{"formula": "vacuum-separated HfO2 (111) slab containing 10 cation planes and constructed from the non-centrosymmetric orthorhombic structure (space group Pca2_1)", "case": "polar along c, F⁻ addition (positive face) paired with O-to-F exchange (negative face), 1 of each per cell, in-plane area 45 Å²", "xc": "one-shot HSE06 on r2SCAN+rVV10 orbitals and geometries", "remark": "this method missed its lab check; the k-mesh can miss a band edge", "ionisation energy (from the bulk band edge, polarization's positive face) [eV]": 8.86, "ionisation energy (from the bulk band edge, polarization's negative face) [eV]": 7.87}
{"formula": "a free-standing (100) film of 8 cation layers cut from anatase (I41/amd) TiO2", "case": "2×1 cell, with 4 NH3 taken up on each face per 72 Å² cell", "xc": "r2SCAN+rVV10", "remark": "the same calculation in HSE06 missed its lab check; sensitive to the arrangement of H; the k-mesh can miss a band edge", "ionisation energy (from the bulk band edge, mean of both faces) [eV]": 4.87}
{"formula": "substrate-free Hf0.5Zr0.5O2 film 6 cation layers thick, cut parallel to the (100) plane of the non-polar Pbcn crystal", "case": "indexed with a = 4.9 Å, b = 5.7 Å, c = 5.2 Å, Hf and Zr on alternating planes, each surface with 1 NH in place of O per 30 Å²", "xc": "HSE06 on r2SCAN+rVV10 geometries", "remark": "not checked against measurements; it may have no barrier to the lower form; sensitive to the arrangement of H; only metastable; the k-mesh can miss a band edge", "ionisation energy (mean of both faces) [eV]": 6.78, "electron affinity (mean of both faces) [eV]": 1.89, "calculated band gap (counting any surface states) [eV]": 4.88}
{"formula": "antipolar o-ZrO2 (001) film (Pbca, freestanding, 6 cation layers thick)", "case": "top and bottom surfaces each with 2 O swapped for as many NH per 53 Å², Miller indices of the 10.1 × 5.3 × 5.1 Å cell", "xc": "one-shot HSE06 on r2SCAN+rVV10 orbitals and geometries", "remark": "this method missed its lab check; sensitive to the arrangement of H; the k-mesh can miss a band edge", "ionisation energy (from the bulk band edge, mean of both faces) [eV]": 7.83}
{"formula": "unsupported (101) nanosheet comprising 6 cationic layers of t-HfO2 (P42/nmc)", "case": "indexed on a 3.6 × 3.6 × 5.2 Å cell, with 2 H2O taken up on each face, doped with 1 La for Hf and 1 interstitial H per 45 Å² cell, dopants in the second cation layer at the face with the lower vacuum level before doping", "xc": "one-shot HSE06 on r2SCAN+rVV10 orbitals and geometries", "remark": "not checked against measurements; the doped film is only metastable; sensitive to the arrangement of H; the k-mesh can miss a band edge", "ionisation energy (face with the higher vacuum level before doping) [eV]": 7.72, "ionisation energy (face with the lower vacuum level before doping) [eV]": 6.78, "electron affinity (face with the higher vacuum level before doping) [eV]": 2.06, "electron affinity (face with the lower vacuum level before doping) [eV]": 1.12, "calculated band gap (counting any surface states) [eV]": 5.66}
{"formula": "a free-standing (100) film of 6 cation layers cut from rutile (P42/mnm) SnO2", "case": "2×1 cell, with 3 HF taken up on each face per 30 Å² cell", "xc": "r2SCAN+rVV10", "remark": "the same calculation in HSE06 missed its lab check; some molecules are loosely bound and turn easily; sensitive to the arrangement of H; the k-mesh can miss a band edge", "ionisation energy (from the bulk band edge, mean of both faces) [eV]": 8.78}